First-principles data

1. Sc2TiB4N (R-3m): DFT (r2SCAN) density 4.14 g/cm³, energy above competing phases 26 meV/atom, cohesive energy 6.56 eV/atom, states at Fermi level 0.18 per eV per atom
2. BaPd (#63): DFT (r2SCAN) density 6.61 g/cm³, energy above competing phases 9 meV/atom, cohesive energy 3.65 eV/atom, states at Fermi level 0.14 per eV per atom
3. AsP (#160): r2SCAN+D4 density 4.62 g/cm³, energy above competing phases 72 meV/atom, states at Fermi level 0.07 per eV per atom
4. Sc8Co7Rh (Pm-3m): DFT (LDA) density 6.40 g/cm³, energy above competing phases 5 meV/atom, states at Fermi level 0.47 per eV per atom
5. Tm₃O₄F (#166): DFT (r2SCAN) density 9.76 g/cm³, energy above competing phases 53 meV/atom
6. TiSnF6 (P1): DFT (r2SCAN) density 4.04 g/cm³, energy above competing phases 13 meV/atom, cohesive energy 4.85 eV/atom
7. HfZr3Cu4 (P4mm): DFT (r2SCAN) density 8.55 g/cm³, cohesive energy 5.01 eV/atom, states at Fermi level 0.562 per eV per atom
8. CsGe8H (P21/m): DFT (r2SCAN) density 4.98 g/cm³, energy above competing phases 37 meV/atom, cohesive energy 3.45 eV/atom
9. Ba₂Ta₁₅O₃₂ (#148): DFT (r2SCAN) density 9.30 g/cm³, energy above competing phases -17 meV/atom, cohesive energy 7.39 eV/atom, states at Fermi level 0.20 per eV per atom
10. CsFe₂As₂ (#139): DFT (r2SCAN) density 5.40 g/cm³, energy above competing phases -83 meV/atom, cohesive energy 3.56 eV/atom
11. MgHfAgB₃ (#164): DFT (r2SCAN) density 7.92 g/cm³, energy above competing phases 52 meV/atom, cohesive energy 5.49 eV/atom, states at Fermi level 0.14 per eV per atom
12. ZnGe₃Sb₂ (#113): DFT (r2SCAN) density 5.31 g/cm³, energy above competing phases 120 meV/atom, cohesive energy 2.96 eV/atom, states at Fermi level 0.20 per eV per atom
13. Nb2WRe (Fm-3m): DFT (r2SCAN) density 13.98 g/cm³, energy above competing phases 20 meV/atom, cohesive energy 7.25 eV/atom, states at Fermi level 0.46 per eV per atom
14. tungsten monoboride (WB) (#62): DFT (r2SCAN) density 15.57 g/cm³, energy above competing phases 34 meV/atom, cohesive energy 7.42 eV/atom, states at Fermi level 0.41 per eV per atom; vs observed: WB (tetragonal, I41/amd): cohesive energy = 7.73 eV per atom (atomization energy from thermochemical data at 298 K); WB (α, tetragonal, I41/amd): density = 16 g/cm³ (theoretical density)
15. MgAl2Te4 (I-42m): r2SCAN+rVV10 density 4.37 g/cm³, energy above competing phases 17 meV/atom, cohesive energy 3.43 eV/atom
16. Mn2BiTe (I4/mmm): DFT (r2SCAN) density 5.92 g/cm³, cohesive energy 2.91 eV/atom, states at Fermi level 0.313 per eV per atom
17. CsNbWO₆ (#9): DFT (r2SCAN) density 5.92 g/cm³, energy above competing phases -33 meV/atom, cohesive energy 6.22 eV/atom
18. Ta₉IrSb₂ (#139): r2SCAN+rVV10 density 16.09 g/cm³, energy above competing phases 260 meV/atom, cohesive energy 7.40 eV/atom, states at Fermi level 0.45 per eV per atom
19. Cs₂AgVSe₄ (#70): r2SCAN+rVV10 density 4.64 g/cm³, energy above competing phases -25 meV/atom, cohesive energy 3.61 eV/atom
20. titanium pyrophosphate (TiP₂O₇) (#7): r2SCAN+rVV10 density 2.73 g/cm³, cohesive energy 5.80 eV/atom; vs observed: TiP2O7 (cubic, Pa-3): density = 3.106 g/cm³ (x-ray data)
21. CuTa3O8 (P21/c): DFT (r2SCAN) density 8.44 g/cm³, energy above competing phases 18 meV/atom, cohesive energy 6.96 eV/atom
22. Tl₂Sb₂O(AsO₄)₂ (#14): DFT (r2SCAN) density 5.42 g/cm³, energy above competing phases 62 meV/atom, cohesive energy 4.00 eV/atom
23. Li₈Ta₃W₂Sb₅O₃₀ (#1): DFT (r2SCAN) density 6.64 g/cm³, energy above competing phases 31 meV/atom, cohesive energy 5.38 eV/atom
24. TlCu₃O₂ (#164): r2SCAN+U density 7.23 g/cm³, energy above competing phases 57 meV/atom